HSE06 ΔSCF on r2SCAN+rVV10 geometries run on bare GaN(10-10), surface Ga atom (bonded to 3 N, and to C of the adsorbate; 0.2 Å above the adsorbate-free surface's top heavy atom) beside reacted SiMe3(NMe2) (split into C4H12NSi (on Ga and N) and CH3 (on Ga)), coverage 1.01 per nm² (remark: its lab check passed, but had no case like this; its calibration, in a metal, may not carry over; other products may be lower) finished: core-level Ga 2p3/2 binding energy (from the vacuum level of the adsorbate-free surface, calibrated to one measured line) = 1121.91 eV
r2SCAN ΔSCF on r2SCAN+rVV10 geometries run on pristine surface of amorphous InGaZnO₄, surface Ga atom (bonded to 3 O, and to N of the adsorbate; 1.8 Å below the adsorbate-free surface's top heavy atom; one of 2 alike) beside the adsorbed product of the step Ta(NMe2)5 → Ta(NMe2)4* + NMe2*, surface coverage 0.86 nm⁻² (remark: its lab check passed, but had no case like this; one small patch, and a learned potential made the glass; its calibration, in a metal, may not carry over; the product may have lower forms) finished: core-level Ga 2p3/2 binding energy (from the vacuum level of the adsorbate-free surface, calibrated to one measured line) = 1122.82 eV
r2SCAN ΔSCF on r2SCAN+rVV10 geometries run on fluorinated β-Ga2O3(010), with 2.9 terminal F and 8.7 bridging F per nm² (remark: its lab check passed, but had no case like this; the surface is metastable, as it has a lower form; its calibration, in a metal, may not carry over) finished: core-level Ga 2p3/2 binding energy (interior line, about 5 Å deep, from the vacuum level, calibrated to one measured line) = 1124.60 eV